- Fm-3m Mg2Si(111) on C2/m NiPS3(001): r2SCAN+rVV10 work of separation 0.527 J/m², shortest distance across 2.59 Å, interface dipole -1.59 eV
- Fm-3m CaO(100)/I4/mmm CaO2(001): r2SCAN+rVV10 work of separation 0.989 J/m², shortest distance across 2.31 Å, interface dipole -0.953 eV
- F-43m SiC(111)B/P63mc GaN(10-10): r2SCAN+rVV10 work of separation 3.13 J/m², shortest distance across 1.61 Å
- Fm-3m Pt(111)/Cmcm CaAg(010): r2SCAN+rVV10 work of separation 3.10 J/m², shortest distance across 2.73 Å, contact potential 3.05 eV
- P-3m1 PtS2(0001)/P-3m1 Pd3P2S8(0001): r2SCAN+rVV10 work of separation 0.118 J/m², shortest distance across 3.45 Å, interface dipole 0.125 eV
- F-43m AgI(100)/C2/m CuNbO3(110): r2SCAN+rVV10 work of separation 0.480 J/m², shortest distance across 2.54 Å, interface dipole -0.0259 eV
- Fm-3m KF(100)/Fm-3m ZrO2(110), coincidence cell 2: r2SCAN+rVV10 work of separation 0.753 J/m², shortest distance across 2.14 Å, interface dipole -1.88 eV
- Fm-3m Co(100)/Fm-3m HfN(100): r2SCAN+rVV10 work of separation 3.01 J/m², shortest distance across 2.13 Å, contact potential 2.18 eV
- Fm-3m TaC(100)/P63/mmc Ti3AlC2(0001): r2SCAN+rVV10 work of separation 3.79 J/m², shortest distance across 2.24 Å, contact potential -1.16 eV
- Os(0001) coating on Y2SiO5(−111) (X2 oxyorthosilicate type): r2SCAN+rVV10 (remark: this method failed a lab check: a work of adhesion's change between two substrates) work of separation 1.29 J/m², work of adhesion (at most twice the metal's surface energy) 1.29 J/m², contact angle 130 degrees
- Pnma Co2Si(001)/Pnna BiTaO4(010): r2SCAN+rVV10 (remark: this method failed a lab check: work of separation) work of separation 1.09 J/m²
- P4/nmm BaHCl(001)/P63/mmc BN(0001): r2SCAN+rVV10 work of separation 0.259 J/m², shortest distance across 3.24 Å, interface dipole 0.446 eV
- Fm-3m RbI(100) on P-421m AgYTe2(001): r2SCAN+rVV10 work of separation 0.364 J/m², shortest distance across 3.22 Å, interface dipole -0.841 eV
- C2/m Ga2O3(100)/F-43m AlAs(110): r2SCAN+rVV10 work of separation 0.674 J/m², shortest distance across 1.85 Å, interface dipole -0.571 eV
- Fm-3m LiBr(110) on I-42d CuGaS2(110): r2SCAN+rVV10 work of separation 0.654 J/m², shortest distance across 2.51 Å, interface dipole -0.935 eV
- Fm-3m SrCl2(111)/R-3m Sb2Te2Se(0001): r2SCAN+rVV10 work of separation 0.171 J/m², shortest distance across 3.65 Å, interface dipole 0.104 eV
- Im-3m Cs(110)/P21/m MoTe2(001): r2SCAN+rVV10 work of separation 0.773 J/m², shortest distance across 3.60 Å, contact potential -2.63 eV
- P63mc BeO(10-10)/R-3m Cs2O(0001), coincidence cell 2: r2SCAN+rVV10 work of separation 0.263 J/m², shortest distance across 3.22 Å, interface dipole 0.428 eV
- Fm-3m ScSe(100)/P63/mmc Zr(10-10), coincidence cell 2: r2SCAN+rVV10 work of separation 1.80 J/m², shortest distance across 2.71 Å, contact potential -0.509 eV
- I4/m Ba2CaWO6(101) on P63/mmc MoTe2(0001): r2SCAN+rVV10 work of separation 0.432 J/m², shortest distance across 3.20 Å, interface dipole -0.697 eV
- P63/mmc Sr(10-10)/P21/m Ir4Si5(10-1): r2SCAN+rVV10 work of separation 2.28 J/m², shortest distance across 2.87 Å, contact potential -2.04 eV
- R-3 Zn2SiO4(11-20)/Fm-3m PbTe(100): r2SCAN+rVV10 work of separation 0.770 J/m², shortest distance across 2.16 Å, interface dipole 1.64 eV
- R-3c Al2O3(01-12)/P42/mnm MgTa2O6(101): r2SCAN+rVV10 work of separation 1.65 J/m², shortest distance across 1.77 Å, interface dipole -1.30 eV
- I4/mmm In(101)/Fm-3m K2S(111): r2SCAN+rVV10 (remark: this method failed a lab check: work of separation) work of separation 0.533 J/m²
- R-3 BaSnF6(01-12)/F-43m CdS(110): r2SCAN+rVV10 work of separation 0.556 J/m², shortest distance across 2.16 Å, interface dipole 0.326 eV
- Fm-3m Au(100)/Pm-3n V3Ge(100): r2SCAN+rVV10 work of separation 3.43 J/m², shortest distance across 2.59 Å, contact potential 1.40 eV
- Fm-3m Co2FeAl(110)/R-3m Ba3As2O8(01-12): r2SCAN+rVV10 (remark: this method failed a lab check: work of separation) work of separation 0.594 J/m²
- Fm-3m KBr(100)/Fm-3m K2Se(110), coincidence cell 2: r2SCAN+rVV10 work of separation 0.247 J/m², shortest distance across 3.23 Å, interface dipole -0.0129 eV
- Im-3m Mo(100) on Fm-3m MgO(100): r2SCAN+rVV10 (remark: this method failed a lab check: work of separation) work of separation 0.992 J/m²
- Fm-3m Co2MnSn(100)/Fm-3m CaSe(100): r2SCAN+rVV10 (remark: this method failed a lab check: work of separation) work of separation 1.23 J/m²
- Pm-3m BaMoO3(100)/C2/m CuAl(001): r2SCAN+rVV10 work of separation 2.46 J/m², shortest distance across 1.89 Å, contact potential -0.746 eV
- P42/mnm TiO2(101) on P63/mmc MoS2(0001): r2SCAN+rVV10 work of separation 0.375 J/m², shortest distance across 2.96 Å, interface dipole 0.190 eV